DFT results

r2SCAN+rVV10 predicts that C₃P₂S₃Ta₉ (P3m1) has a magnetization M of 0.0 μB per atom. DFT-r2SCAN predicts that FPr₂S₃ (P2/m) has a ΔE_f of -2.6 eV/atom. DFT-PBE predicts that BiKMg (P4/nmm) has a mass per unit volume of 4.37 g/cm^3, a formation energy ΔE_cp relative to the most competing phases of -198 meV per atom and a cohesive energy of 2.13 eV/atom. DFT-PBE predicts that DyAlGe (Cmcm) has a volume of 20 Å^3/atom. DFT-r2SCAN gives CoGaTh (P6̄2m) (spin polarisation off) a ΔE_f of -0.4 eV/atom. DFT-r2SCAN predicts that As₄Cs₄NiPt (C2/m) has a mass per unit volume of 5.41 g/cm^3, a formation energy ΔE_cp relative to the most competing phases of -3 meV per atom and a cohesive energy of 3.06 eV/atom. r2SCAN+rVV10 predicts that MgO₂ (R3̄m) (spin polarisation off) has a volume of 10 Å^3/atom. DFT-PBE predicts that Hf₅S₁₂Sn₂ (C2/m) has a mass per unit volume of 4.31 g/cm^3, a formation energy ΔE_cp relative to the most competing phases of 16 meV per atom and a cohesive energy of 5.28 eV/atom. DFT-r2SCAN gives NbRe₂ (I4/mmm) a mass per unit volume of 16.33 g/cm^3, a cohesive energy of 7.25 eV/atom and a Fermi-level density of states of 0.67 per eV per atom. r2SCAN+rVV10 gives Ca₂Cl₆Pb (P6̄) a mass per unit volume of 4.01 g/cm^3, a formation energy ΔE_cp relative to the most competing phases of 34 meV per atom and a cohesive energy of 4.04 eV/atom. DFT-r2SCAN predicts that BCaGePt₃ (P6/mmm) (spin polarisation off) has a ΔE_f of -0.7 eV/atom. r2SCAN+rVV10 gives HfS₂Se₄Zr₂ (P3̄m1) a ΔE_f of -1.6 eV/atom. DFT-r2SCAN gives CdCs₂Tl₇ (P4mm) a computed band gap of 0.0 eV. DFT-HSE06 predicts that KLaS₂ (R3̄m) has a computed direct band gap of 3.79 eV. DFT-r2SCAN predicts that Ag₄Mg₂Ni₃O₈ (P2/m) has a ΔE_f of -1.2 eV/atom. r2SCAN+rVV10 gives MnRh₂Ti (Fm3̄m) a volume of 14 Å^3/atom. r2SCAN+U gives Ni5O8 (R-3m) a volume of 10 Å^3/atom. When BrLuS (Pmmn) is measured, the density is 5.67 g/cm³ (FeOCl type, X-ray density). r2SCAN+rVV10 predicts that BrLuS (Pmmn) has a mass per unit volume of 5.77 g/cm^3, a formation energy ΔE_cp relative to the most competing phases of -16 meV per atom and a cohesive energy of 5.28 eV/atom. r2SCAN+U predicts that K₆Mn₇O₁₈Sb₃ (P1̄) has a volume of 14 Å^3/atom. DFT-r2SCAN gives GeHfNi (P6₃mc) a magnetization M of 0.0 μB per atom. DFT-r2SCAN predicts that As₂CuFeNa (I4̄m2) has a magnetization M of 0.0 μB per atom. DFT-PBE gives BaCoLa₂S₅ (I4/mcm) a maximum local magnetic moment of 2.01 Bohr magnetons, a spontaneous magnetization of 0.00 T and a magnetic energy difference ΔE = E_other − E_FM (lowest-energy other order) of -18 meV per magnetic atom. r2SCANh gives ILuS (Pmmn) a volume of 34 Å^3/atom. DFT-r2SCAN predicts that CaNi₄Th (F4̄3m) has a mass per unit volume of 9.09 g/cm^3, a formation energy ΔE_cp relative to the most competing phases of 47 meV per atom, a cohesive energy of 4.70 eV/atom and a Fermi-level density of states of 0.29 per eV per atom. DFT-HSE06 gives Ra2Sn (Pnma) a computed band gap of 0.2 eV. HSEsol gives AlSiTe₃ (P3̄1m) a computed direct band gap of 1.88 eV, a computed band gap including spin-orbit coupling of 1.48 eV, a mass per unit volume of 5.03 g/cm^3 and a formation energy ΔE_cp relative to the most competing phases of -42 meV per atom. DFT-r2SCAN predicts that Ba₂F₂Fe₂OTe₂ (I4/mmm) has a ΔE_f of -2.1 eV/atom. r2SCAN+rVV10 gives Cs₂I₆SnSr (Fm3̄m) a volume of 50 Å^3/atom. r2SCAN+rVV10 predicts that AgCs₂NbS₄ (Fddd) has an O₂ uptake by weight in the first reaction step of 7.4 %. DFT-r2SCAN gives layered perovskite LaLiNb₂O₇ (I4̄m2) a mass per unit volume of 4.97 g/cm^3, a formation energy ΔE_cp relative to the most competing phases of 73 meV per atom and a cohesive energy of 6.53 eV/atom. DFT-PBE gives BrCdCl₃Tl₂ (Ama2) a mass per unit volume of 4.70 g/cm^3, a formation energy ΔE_cp relative to the most competing phases of 14 meV per atom and a cohesive energy of 2.53 eV/atom. Experimentally, HfS3Sn (Pnma) has a density of 5.578 g/cm³ (orthorhombic, calculated from X-ray cell). DFT-r2SCAN gives HfS₃Sn (Pnma) a mass per unit volume of 5.29 g/cm^3, a formation energy ΔE_cp relative to the most competing phases of -15 meV per atom and a cohesive energy of 4.99 eV/atom.